Calculated properties

Calculations on an In atom (with a share of the trapped electrons; neighbours O at 2.12, 2.18, 2.26 and 2.31 Å; nearest metal In at 2.84 Å; 2.08 Å from the defect) at an O vacancy (charge 0; the missing O was bonded to 2 In, 1 Ga and 1 Zn; nearest metals In at 2.0 Å, In at 2.1 Å, Ga at 2.4 Å, Zn at 2.4 Å and In at 3.2 Å) in amorphous InGaZnO4 with HSE06 ΔSCF on r²SCAN geometries (remark: not checked against measurements; a learned potential made the glass) yield an In 3d XPS binding energy shift vs. the mean over In atoms in the defect-free film of -0.49 eV.